Simulation summary

Within PET-OMat-S (machine-learned potential), NaHgSb (P4/nmm) is found to have a K0 of 23 GPa.